Task: estimate the DFT-LDA result for the neutral Sc vacancy in ScInAl₂N₄ [I-4, tetragonal] (pure-element reservoirs, 32-atom supercell) (remark: doubtful: it includes the strain energy of another functional's geometry).
Answer: ΔEf 9.39 eV